Simulation summary

r2SCAN with HSE06 band edges gives the point defect Cu_La in La₃CuO₂S₃ (Pnma) (site 4c at 0.37 0.25 0.1) (remark: further charges may be stable) a transition level above valence band (-1/-2) of 0.23 eV and a transition level below conduction band (-1/-2) of 1.60 eV. r2SCAN gives the (001) surface of NiPt (I41/amd) (ending in NiPt over NiPt) a work function of 5.32 eV. r2SCAN predicts that the (10-10) surface of La3CoAlS7 (P63) (ending in half a plane of Co over S) has a mean surface energy of 0.67 J/m², a filled surface states above valence top of 0.32 eV and a mean tensile surface stress averaged over directions of -0.2 N/m. r2SCAN+rVV10 gives the (130) surface of ZrS₃ (Cmcm) (S termination above S and ZrS, from the bulk band edges) an ionization energy of 5.94 eV.